Calculated properties

At the r2SCAN+rVV10 level, cubic BaSb₃ (Pm-3m, cubic) shows a solar absorptivity of a planar surface of 22 %, a localised surface plasmon Q factor (−ε_1/ε_2) for 633 nm light of 1.61, a reflectance (633 nm) of 80 %, a luminous transmittance in daylight (10 nm film) of 32 %, a reflectivity difference ΔR between polarisations at λ = 633 nm of 0 points and a second-highest principal plasma energy divided by the highest of 1.

At the r²SCAN level, rhombohedral MgVN₂ (R-3m, rhombohedral) shows a shear modulus G of 167.4 GPa and a Young's modulus of 404 GPa.

According to r²SCAN, cubic MgRh₂As (Fm-3m, cubic) has a mean atomic volume of 14.3 A^3/atom.

At the r²SCAN level, orthorhombic Sr₂GaGe (Amm2, orthorhombic) shows a calculated density of 4.42 g/cc, a decomposition energy (negative if stable) of 16 meV/atom and a N(E_F) of 0.34 per eV per atom.

At the r²SCAN level, monoclinic K₂MoO₄ (C2/m, monoclinic) shows a calculated density of 3.12 g/cc, a decomposition energy (negative if stable) of -135 meV/atom and an E_coh per atom of 4.95 eV per atom. Measurements on K2MoO4 (C2/m) find a density of 3.105 g/cm³ (monoclinic, X-ray powder diffraction).

According to r2SCANh, NaCaTi2VSiO10 (P1) has a magnetic moment per atom of 0.00 Bohr magnetons per atom.

According to optB86b-vdW, rhombohedral NaInBr₃ (R-3, rhombohedral) has a heat of formation of -1.05 eV per atom.

At the r²SCAN level, rhombohedral K₂BeSnSb₂ (R3m, rhombohedral) shows a frequency of the most intense Raman mode above 50 cm⁻¹ of 164 cm-1, a dS/dΩ of the strongest Raman line with ω > 50 cm⁻¹ of 2087.1 10⁻⁹ per cm and steradian, a total Raman scattering efficiency above 50 cm⁻¹ (excluding LO modes) of 5365.0 10⁻⁹ per cm and steradian and a contribution of the strongest Raman mode to the total peak area above 50 cm⁻¹ (without longitudinal optical modes) of 39 %.

According to r2SCAN+U+rVV10, cubic CsMnCrBr₆ (F-43m, cubic) has an average electron effective mass of 0.44 m0.

At the GGA-PBEsol level, cubic Cs₃SbSe₃ (P2₁3, cubic) shows a heat of formation of -0.96 eV per atom.

At the GGA-PBEsol level, rhombohedral ScTi₂B₄C (R-3m, rhombohedral) shows a heat of formation of -0.99 eV per atom.

According to HSE, rhombohedral NaAgY₂S₄ (R-3m, rhombohedral) has a computed band gap of 3.09 eV.

At the r²SCAN level, monoclinic KNaAl₂O(BO₃)₂ (C2, monoclinic) (window: 50 120) shows a frequency of the strongest IR mode between 50 and 120 cm⁻¹ of 99 cm-1, an IR intensity of the strongest mode between 50 and 120 cm⁻¹ of 115 km/mol per formula unit, a volume-normalised total infrared band strength in the range 50–120 cm⁻¹ of 0.98 km/mol per Å³, a fraction of the full-spectrum IR intensity in the strongest line between 50 and 120 cm⁻¹ of 1 % and a highest zone-centre vibrational wavenumber excluding the longitudinal-optical (LO) shift of 1297 cm-1.

At the r²SCAN level, monoclinic LiAlF₄ (P2₁/c, monoclinic) shows a calculated density of 3.15 g/cc, a decomposition energy (negative if stable) of 9 meV/atom and an E_coh per atom of 5.09 eV per atom.

According to HSE, diaspore (AlO(OH)) (Pnma) has a computed band gap of 7.68 eV.

According to r²SCAN, MoReO6 (Fm-3m) has a width of the transparency window above the lowest plasmon of 0.68 eV, a width of the hyperbolic energy window of 0.00 eV, a CIELAB chroma of 32, a L* of 44, a colour coordinate a* of -9 and a b* (yellowness/blueness) of -30.